Simulation summary

crystal & symmetry & method & remark & density of states N(E) averaged over approximately E$_{F}$ ± 0.2 eV [states/eV per atom] \\
\hline
hexagonal V$_{2}$Nb$_{3}$N$_{5}$ & P$\bar{6}$m2 & DFT-LDA & - & 0.173 \\
tetragonal Ca$_{2}$Ir$_{2}$GaSi & P4mm & revTPSS & - & 0.460 \\
trigonal Ta$_{4}$NbVC$_{3}$ & P3m1 & HSE & doubtful: the k-mesh, or the interpolation on it, may be too coarse & 0.233 \\
BaWO3 & Pm-3m & SCAN & - & 0.331 \\